* LaZrNi2Ge2 (P-3m1): GGA-PBEsol formation energy from the elements -0.81 eV/atom
* LaAu4Ag2 (I4/mmm): SG4 formation energy from the elements -0.41 eV/atom
* BaCa2LaCu (P4/mmm): r2SCAN+rVV10 formation energy from the elements 0.05 eV/atom
* AuAlTe2 (I-42d): r2SCAN+SOC formation energy from the elements -0.33 eV/atom
* YNiCu (P-6m2): MACE-MPA-0 (machine-learned potential) formation energy from the elements -0.32 eV/atom
* Al5As2P3 (R3m): optB86b-vdW (remark: doubtful: it includes the strain energy of another functional's geometry) formation energy from the elements -0.58 eV/atom
* Pt3Rh (Pm-3m): PET-OMat-S (machine-learned potential) formation energy from the elements -0.01 eV/atom
* TaTiN2 (Cmc21): HSE formation energy from the elements -1.36 eV/atom
* ordered Sn0.4Si0.6 (Imm2): r²SCAN formation energy from the elements 0.16 eV/atom
* ordered Ga0.5Al0.5P (Pmc21): BLYP (remark: doubtful: it includes the strain energy of another functional's geometry) formation energy from the elements -0.63 eV/atom
* Zn2SnSe4 (I-4): N12 (remark: doubtful: it includes the strain energy of another functional's geometry) formation energy from the elements -0.50 eV/atom
* Rh2In3 (P-3m1): r²SCAN formation energy from the elements -0.46 eV/atom
* GaB4P4Sb (Imm2): RPA@r2SCAN formation energy from the elements -0.19 eV/atom
* CaPtSi (P4/nmm): GGA-PBEsol formation energy from the elements -0.82 eV/atom
* ZrTe2S (P21/m): r2SCAN+D3(BJ)-ATM formation energy from the elements -1.02 eV/atom
* Zr2RuAl3 (R-3m): GGA-PBEsol formation energy from the elements -0.60 eV/atom
* W2SeS2Te (P1): SevenNet-0+D3(BJ) (machine-learned potential) formation energy from the elements -0.70 eV/atom
* Mo2NiRh (Cmmm): MS-PBEl formation energy from the elements -0.07 eV/atom
* Pb4CoCuAg2N2 (I4/mmm): BEEF-vdW formation energy from the elements 0.33 eV/atom
* Ca2LaNbO6 (R3): GAM (remark: doubtful: it includes the strain energy of another functional's geometry) formation energy from the elements -2.68 eV/atom
* Pb2Sn2Se2STe (Cm): GGA-PBEsol formation energy from the elements -0.44 eV/atom
* SbInSe2Te (Cm): HSE06+D3(BJ) formation energy from the elements -0.39 eV/atom
* Ge3C (R3m): rMS-RPBEl (remark: doubtful: it includes the strain energy of another functional's geometry) formation energy from the elements 0.55 eV/atom
* La2Te2S (R-3m): MACE-MPA-0 (machine-learned potential) (remark: doubtful: it includes the strain energy of another functional's geometry) formation energy from the elements -1.61 eV/atom
* ScCu2Al (Fm-3m): LDA formation energy from the elements -0.45 eV/atom
* LaNiGa3 (I4mm): MACE-MPA-0 (machine-learned potential) formation energy from the elements -0.65 eV/atom
* ZrOsGe (P-62m): r²SCAN formation energy from the elements -0.69 eV/atom
* Zr2AuCu (P4/mmm): GGA-PBEsol formation energy from the elements -0.31 eV/atom
* TaMoSi (Fmmm): HSE formation energy from the elements -0.45 eV/atom
* In5GaAs2P4 (C2): HSE formation energy from the elements -0.36 eV/atom
* RuRh3 (Pm-3m): LDA formation energy from the elements 0.04 eV/atom
* Nb4Cu (Fmmm): PET-OMAD-S (machine-learned potential) formation energy from the elements 0.05 eV/atom